Simulation summary

Task: estimate the RPA@r²SCAN result for ZnSbAs in P3m1 (remark: doubtful: it includes the strain energy of another functional's geometry).
Answer: formation energy from the elements 0.09 eV atom⁻¹

Q: What does r²SCAN+rVV10 give for TaIr in Pnma (on the lattice of TaCo)?
A: The density of states within about 0.2 eV of the Fermi energy is 0.426 states/eV per atom.

Task: estimate the SevenNet-0 (machine-learned potential) result for monoclinic La3Zn2Hg4 in #12 (remark: without LO-TO splitting).
Answer: maximum zone-center phonon frequency (no LO-TO splitting) 127 1/cm

Q: What does r2SCAN give for trigonal Ge3Si8C in #156?
A: The computed band gap is 0.00 eV.